At the r²SCAN level, NbMoSi [P-62m] shows a DOS within ~0.2 eV of E<sub>F</sub> of 0.356 states/eV per atom.
According to rVV10, CsCl-type MnPd (remark: not the ground state) has a DOS within ~0.2 eV of E<sub>F</sub> of 0.602 states/eV per atom, a degree of spin polarisation around E<sub>F</sub> of -55.34 % and a highest spin magnetic moment among all atomic sites of 3.894 Bohr magnetons. Experimentally, MnPd (P4/mmm) has an ordered moment of 4.4 μB (for Mn, neutron diffraction).
According to MS0, ZrPtGa [P6<sub>3</sub>/mmc] has a DOS within ~0.2 eV of E<sub>F</sub> of 0.573 states/eV per atom.
At the LDA level, Ru<sub>2</sub>FePd<sub>5</sub> [I4/mmm] (remark: not the ground state) shows a DOS within ~0.2 eV of E<sub>F</sub> of 1.356 states/eV per atom, a degree of spin polarisation around E<sub>F</sub> of -8.03 % and a highest spin magnetic moment among all atomic sites of 3.026 Bohr magnetons.
At the rev-vdW-DF2 level, YNi<sub>2</sub>Si<sub>2</sub> [I4/mmm] shows a DOS within ~0.2 eV of E<sub>F</sub> of 0.615 states/eV per atom.
According to PBEsol, Pt<sub>3</sub>Se<sub>2</sub> [R32] has a DOS within ~0.2 eV of E<sub>F</sub> of 0.363 states/eV per atom, a shear modulus (VRH average) of 28.45 GPa, an isotropic Young's modulus in the Voigt–Reuss–Hill (VRH) scheme of 79.89 GPa, a C11 of 200.5 GPa, a C12 of 132.4 GPa and a C13 of 89.88 GPa.
At the HSE06 level, PtNi<sub>3</sub>S<sub>6</sub> [R3] shows a DOS within ~0.2 eV of E<sub>F</sub> of 0.442 states/eV per atom.
At the r²SCAN level, BaVNiP<sub>2</sub> [I-4m2] (+1.6% biaxial strain in the (110) plane, other dimensions held) shows a DOS within ~0.2 eV of E<sub>F</sub> of 0.347 states/eV per atom, a degree of spin polarisation around E<sub>F</sub> of 53.92 %, a highest spin magnetic moment among all atomic sites of 1.310 Bohr magnetons, an E(ε) − E(0) of 5.488 meV per atom and a ⟨σ<sub>∥</sub>⟩ (tension positive) of 2.709 GPa.
According to r²SCAN, PdAu<sub>2</sub>Sn<sub>4</sub> [R-3m] has a DOS within ~0.2 eV of E<sub>F</sub> of 0.401 states/eV per atom.
At the HSE06 level, Fe<sub>5</sub>Ga [Cmmm] (+1.6% biaxial strain in the (001) plane, other dimensions held) shows a DOS within ~0.2 eV of E<sub>F</sub> of 0.297 states/eV per atom, a degree of spin polarisation around E<sub>F</sub> of -26.98 %, a highest spin magnetic moment among all atomic sites of 3.098 Bohr magnetons, an E(ε) − E(0) of 5.819 meV per atom and a ⟨σ<sub>∥</sub>⟩ (tension positive) of 4.294 GPa.
According to AM05, Ni<sub>2</sub>In<sub>3</sub> [P-3m1] has a DOS within ~0.2 eV of E<sub>F</sub> of 0.338 states/eV per atom.
At the rev-vdW-DF2 level, ordered Sn<sub>0.375</sub>Si<sub>0.625</sub> [R3m] shows a DOS within ~0.2 eV of E<sub>F</sub> of 0.030 states/eV per atom, a shear modulus (VRH average) of 40.06 GPa, an isotropic Young's modulus in the Voigt–Reuss–Hill (VRH) scheme of 98.30 GPa, a C11 of 117.1 GPa, a C12 of 33.40 GPa and a C13 of 27.31 GPa.
At the r²SCAN level, TiTaRuAl [Pmmm] shows a DOS within ~0.2 eV of E<sub>F</sub> of 0.723 states/eV per atom, a mean Fermi velocity ⟨v<sub>F</sub>⟩ of 4.110 10⁵ m/s, a ħω_p (directional average) of 5.011 eV and a direction-averaged resistivity scaling figure of merit (ρ<sub>0λ</sub>) of 9.937 10⁻¹⁶ Ω m².
At the r2SCAN+D3(BJ)-ATM level, TiIn<sub>6</sub> [Fm-3m] (on the lattice of ZrIn6) shows a DOS within ~0.2 eV of E<sub>F</sub> of 0.642 states/eV per atom and a degree of spin polarisation around E<sub>F</sub> of 18.15 %.
At the AM05 level, B3AlN3As [Amm2] (at 1.5 GPa) shows a DOS within ~0.2 eV of E<sub>F</sub> of 0.106 states/eV per atom.
At the HSE12 level, Mg<sub>2</sub>Sc<sub>2</sub>Ag<sub>3</sub> [R-3m] (on the lattice of Mg2Sc2Pt3) shows a DOS within ~0.2 eV of E<sub>F</sub> of 0.356 states/eV per atom.